First-principles data

According to r²SCAN, CaHf3N4 (space group P63/mmc) has a cell volume per atom of 12.2 Å^3/atom. According to r²SCAN, monoclinic ZrNF (zirconium nitride fluoride) (space group P2_1/c, No. 14) has a cell volume per atom of 12.7 Å^3/atom. According to r²SCAN, orthorhombic BaRhIn2 (space group Cmcm, No. 63) has a cell volume per atom of 26.2 Å^3/atom. At the r2SCAN+rVV10 level, InGeTe3 (space group P-31m) shows a cell volume per atom of 32.1 Å^3/atom. At the HSE06 level, rhombohedral ZnBe3Se4 (space group R3m, No. 160) shows a cell volume per atom of 18.5 Å^3/atom. According to r²SCAN, rhombohedral KPd2Se3 (space group R-3m, No. 166) has a cell volume per atom of 25.5 Å^3/atom. According to HSE06, rhombohedral LiPmTe2 (space group R-3m, No. 166) has a cell volume per atom of 29.9 Å^3/atom. According to r2SCAN+U, monoclinic Ni11NbO8(BO3)4 (space group Pm, No. 6) has a cell volume per atom of 9.5 Å^3/atom. At the r²SCAN level, monoclinic LaTaN3 (space group C2/m, No. 12) shows a cell volume per atom of 14.8 Å^3/atom. At the r2SCAN+rVV10 level, tetragonal Tb5Ni2Sb (space group I4/mcm, No. 140) shows a cell volume per atom of 23.9 Å^3/atom. According to r²SCAN, cubic Sr6ZrO8 (space group Fm-3m, No. 225) has a cell volume per atom of 17.4 Å^3/atom. According to r²SCAN, MnFe4Si3 (space group Im-3m) has a cell volume per atom of 10.4 Å^3/atom.